Computed values

formula & method & remark & result \\
\hline
interface between Tl$_3$Co and ZrO$_2$ & r²SCAN & a learned potential made the glass; this method failed a lab check: effective work function on HfO₂ & effective work function of the metal on the dielectric 4.04 eV \\
Zr(0001) grown on tetragonal YSi$_2$(001) & r²SCAN+rVV10 & - & work of separation W$_{sep}$ 3.50 J/m²; minimum atom–atom distance between film and substrate 2.61 angstrom; ΔΦ (Zr relative to YSi$_2$) -0.185 eV \\
interface between Ni$_3$Sc and SiO$_2$ & r²SCAN with HSE06 band edges & a learned potential made the glass; doubtful & Schottky barrier to the valence band 5.39 eV \\
CoCr$_2$O$_4$(111) grown on PtS(110) & r²SCAN+rVV10 & - & work of separation W$_{sep}$ 1.46 J/m²; minimum atom–atom distance between film and substrate 2.09 angstrom; dipole-induced potential shift at the interface -0.379 eV \\
hexagonal La(0001) grown on ZnSiO$_3$(110) & r²SCAN+rVV10 & this method failed a lab check: work of separation & work of separation W$_{sep}$ 2.43 J/m² \\
LiF(001) covered by Cu(001) & r²SCAN+rVV10 with HSE06 band edges & - & Schottky barrier to the conduction band 6.23 eV \\
Na(110) grown on Nb$_4$AlC$_3$(0001) & r²SCAN+rVV10 & - & work of separation W$_{sep}$ 1.38 J/m²; minimum atom–atom distance between film and substrate 3.10 angstrom; ΔΦ (Na relative to Nb$_4$AlC$_3$) -1.64 eV \\
I4/mmm MoSi2(001) on F-43m InP(110) & r²SCAN+rVV10 & - & minimum atom–atom distance between film and substrate 2.27 angstrom; dipole-induced potential shift at the interface 0.0701 eV \\
Nb(110) grown on SiO$_2$(100) (I$\bar{4}$2d) & r²SCAN+rVV10 & - & minimum atom–atom distance between film and substrate 2.14 angstrom \\
PrH$_2$(110) grown on GaBO$_3$(10$\bar{1}$4) & r²SCAN+rVV10 & this method failed a lab check: work of separation & work of separation W$_{sep}$ 1.34 J/m² \\
Cc Cu2SiS3(010) on F-43m AlSb(110) & r²SCAN+rVV10 & - & work of separation W$_{sep}$ 0.658 J/m²; minimum atom–atom distance between film and substrate 2.37 angstrom; dipole-induced potential shift at the interface 0.673 eV \\
TiAl$_3$(101) grown on Ag$_2$F(01$\bar{1}$1) & r²SCAN+rVV10 & - & work of separation W$_{sep}$ 2.86 J/m²; minimum atom–atom distance between film and substrate 1.75 angstrom; ΔΦ (TiAl$_3$ relative to Ag$_2$F) -0.280 eV \\